Computed values

Compound & Symmetry & Case & Method & Remark & Result \\
\hline
monoclinic hafnium oxide & P2$_{1}$/c & Lu-Nb pair (LuHf–NbHf), in its lowest form at each charge & DD-r2SCAN & the supercell may bias an open shell's anisotropy; not checked against measurements & lowest principal value of the elastic dipole tensor for q = +1, E$_{F}$ = E$_{VBM}$ (positive = expansive) 0.0 eV; P$_{2}$ (principal elastic dipole components ordered P$_{1}$ ≤ P$_{2}$ ≤ P$_{3}$, positive = expansive), q = +1, E$_{F}$ = E$_{VBM}$ 2.0 eV; elastic dipole tensor, max. principal value (q = +1, E$_{F}$ at VBM, > 0 for expansion) 4.1 eV \\
rutile GeO2 & P42/mnm & Pt on Ge's site, in its lowest form at each charge & HSE06 hybrid DFT & not checked against measurements & lowest eigenvalue of the elastic dipole tensor in charge state 0 (positive for lattice expansion) 5.3 eV; middle principal value of the elastic dipole tensor P$_{ij}$ at q = 0 (positive = expands the crystal) 6.7 eV; largest eigenvalue of the defect force-dipole tensor at charge 0 (positive when the defect expands the lattice) 13.0 eV \\
quartz (silica) & P3$_{2}$21 & Hf-N pair (HfSi–NO), in its lowest form at each charge & r2SCAN meta-GGA & the supercell may bias an open shell's anisotropy; not checked against measurements & lowest principal value of the elastic dipole tensor for q = +1, E$_{F}$ = E$_{VBM}$ (positive = expansive) -6.1 eV; P$_{2}$ (principal elastic dipole components ordered P$_{1}$ ≤ P$_{2}$ ≤ P$_{3}$, positive = expansive), q = +1, E$_{F}$ = E$_{VBM}$ 2.6 eV; elastic dipole tensor, max. principal value (q = +1, E$_{F}$ at VBM, > 0 for expansion) 13.3 eV \\
wurtzite GaN & P63mc & As on N's site next to Li on Ga's site, in its lowest form at each charge & DD-r2SCAN & not checked against measurements & lowest principal value of the elastic dipole tensor for q = -1, E$_{F}$ = E$_{VBM}$ (positive = expansive) 12.3 eV; P$_{2}$ (principal elastic dipole components ordered P$_{1}$ ≤ P$_{2}$ ≤ P$_{3}$, positive = expansive), q = -1, E$_{F}$ = E$_{VBM}$ 20.8 eV; elastic dipole tensor, max. principal value (q = -1, E$_{F}$ at VBM, > 0 for expansion) 20.8 eV \\